monoclinic HfO₂, Cu interstitial adjacent to La at the Hf position (Cuᵢ–La_Hf), charge -1, spin 1/2, about C1 symmetry, nucleus: O with 4 Hf at 2.08 to 2.32 Å and 1 Cu at 2.23 Å, 2.23 Å from the atom with the most spin / DFT-HSE06 (remark: this charge is never the stable one) / smallest-magnitude principal value of the ¹⁷O hyperfine tensor -47.5 MHz / intermediate-magnitude principal value of the ¹⁷O hyperfine tensor -47.6 MHz / largest-magnitude principal value of the ¹⁷O hyperfine tensor -81.4 MHz / core contribution to the ¹⁷O Fermi contact term 8.50 MHz